CdSiN2 (I-42d, #122) (-1.2% biaxial strain parallel to (001)) was studied in DFT (PBEsol), where its average volume per atom equals 11.7 Å^3/atom.
KTaF6 (Fm-3m, #225) (in the unit cell of RbTaF6) was studied in DFT (r2SCAN), where its static relative permittivity equals 4.2.
Within hybrid DFT (HSE06), B3AlP3As (Amm2, #38) is found to have a crystal density of 3.302 g/cm^3, an average nearest-neighbor distance ⟨dNN⟩ of 2.064 Å, an a-axis lattice constant of 3.380 Å, a lattice constant b of 6.910 Å, a unit-cell edge length c of 9.786 Å and an average B-site bond length (4 nearest neighbors) of 2.059 Å.
In5N4P (R3m, #160) (-0.75% strain applied along the [0001] axis) was studied in r2SCAN+D4, where its average volume per atom equals 17.1 Å^3/atom.
HfTi2Cr (Immm, #71) was studied in MS0, where its enthalpy of formation equals 0.08 eV atom⁻¹.
K2SICl3Br2 (Fmm2, #42) was studied in DFT (PBEsol), where its lowest zone-center optical phonon frequency (negative if imaginary) equals -36.67 cm⁻¹, its orientationally averaged electronic relative permittivity εr,∞ equals 4.923 and its directionally averaged long-wavelength refractive index equals 2.219.
Within rev-vdW-DF2, Ti3Pt3Ge2C (I-4m2, #119) is found to have an average volume per atom of 16.7 Å^3/atom.
Ti2Te (P63/mmc, #194) was studied in hybrid DFT (HSE06), where its theoretical Eg equals 0.00 eV.
Within MACE-MPA-0 (machine-learned potential), Mn2SnS4 (Cmmm, #65) ([010], [100] shear strain component = +1.5%) is found to have an energy relative to the unstrained structure of 0.512 meV per atom and a shear stress τ of 0.539 GPa.
Hf3S4Te2 (C2/m, #12) (-1% biaxial strain parallel to (100)) was studied in HSE06+D3(BJ), where its theoretical Eg equals 0.00 eV.
ordered InAs0.2Sb0.8 (I-4m2, #119) (in the unit cell of Ga5AsSb4) was studied in r2SCAN0, where its theoretical minimum direct band gap equals 1.822 eV.
Within DFT (r2SCAN), ordered PbSnS1.5Se0.5 (Cm, #8) (remark: without LO-TO splitting) is found to have a highest-frequency Γ mode without LO–TO splitting of 211 cm⁻¹.
Within r2SCANh, Sr2CaBN3 (P4/mmm, #123) is found to have a theoretical minimum direct band gap of 1.771 eV.
PdNiSn (P4/nmm) was studied in DFT (r2SCAN), where its crystal density equals 9.884 g/cm^3, its average nearest-neighbor distance ⟨dNN⟩ equals 2.580 Å, its a-axis lattice constant equals 3.821 Å, its unit-cell edge length c equals 6.532 Å and its average Sn-site bond length (9 nearest neighbors) equals 2.648 Å.
HfCuGaAl (Pmmm, #47) was studied in DFT (r2SCAN), where its lowest zone-center optical phonon frequency (negative if imaginary) equals 102.2 cm⁻¹, its dimensionless electron–phonon coupling λel-ph equals 0.279 and its electron mean free path at 300 K equals 12.37 nm.
Within evGW0@r2SCAN, Al2ZrO5 (Cmcm, #63) (-1% biaxial strain parallel to (001)) is found to have a theoretical minimum direct band gap of 7.571 eV.
Within DFT (PBEsol), CaSc2ZrO6 (R3) is found to have an elastic-constant Debye temperature TD of 593.3 K.
Within BEEF-vdW, ScInTe2 (R-3m, #166) is found to have an enthalpy of formation of -0.87 eV atom⁻¹.
CsNa2BiBr6 (R3, #146) (+1.2% biaxial strain parallel to (0001)) was studied in r2SCANh, where its theoretical minimum direct band gap equals 4.582 eV.
Sr2MgAl2In (Cm, #8) was studied in DFT (PBEsol), where its B0 equals 40 GPa.
Within DFT (r2SCAN), ordered Sr0.5Ca0.5F2 (P4/nmm, #129) (periodic 2/2 multilayer) is found to have a crystal density of 3.814 g/cm^3, an average nearest-neighbor distance ⟨dNN⟩ of 2.420 Å, an a-axis lattice constant of 3.963 Å, a unit-cell edge length c of 11.29 Å, an average distance from Ca to its 8 nearest neighbors of 2.392 Å and an average distance from Sr to its 8 nearest neighbors of 2.475 Å.
LaAuGa6 (P4/mmm, #123) (-2% biaxial strain parallel to (100)) was studied in PET-OMat-S (machine-learned potential), where its average volume per atom equals 20.1 Å^3/atom.
In experiments on Nb2O5 (orthorhombic, Pbam), the band gap is 3.5 eV. R-Nb2O5 (C2/m, #12) was studied in M06-HF, where its theoretical minimum direct band gap equals 11.62 eV.
Within DFT (r2SCAN), CsRb3HFBr2 (Pm, #6) is found to have a CBM effective mass of 0.71 m0.